{"formula": "amorphous SiO2 surface with an OH density of 4.1 nm⁻²", "case": "etch step (*O)3SiF + HF(g) → (*O)2SiF2 + *OH (HF breaking the Si-O back bond), at a site where one Si atom starts bonded to F at 1.58, O at 1.60, O at 1.61, O at 1.63 Å, 1.45 nm² cell", "xc": "rev-vdW-DF2//r2SCAN+rVV10", "remark": "not checked against measurements; one patch of a glass that a learned potential made; one site of one small amorphous model; the reference surface relaxed to a lower form; the surface is metastable, as it has a lower form", "binding energy of the reactant on the surface before reaction (negative if bound) [eV]": -0.53}
{"formula": "bare Ge(100), with buckled dimers (p(2×2))", "case": "reaction ZnEt2 → ZnEt* + Et* (dissociative adsorption), 1.28 nm² cell", "xc": "HSE06-D3(BJ)//r2SCAN+rVV10", "remark": "not checked against measurements", "pre-reaction adsorption energy, negative when bound [eV]": -0.91, "ΔE_rxn from the separated reactants to the product [eV]": -2.46, "best-site reaction energy, separated reactants to product (best of the sites found) [eV]": -2.53}